Simulation summary

- Ti3S5O (space group P31m): HSE06+D3(BJ) (remark: doubtful: the cell and its end members may not have kept one structure) ΔH_mix relative to TiS2 (P-3m1) and TiO2 (P-3m1) 30.36 meV per atom
- monoclinic O4S2Ti3 (space group C2/m, monoclinic): LDA (remark: doubtful: it includes the strain energy of another functional's geometry) ΔH_mix relative to TiS2 (P-3m1) and TiO2 (P-3m1) 16.42 meV per atom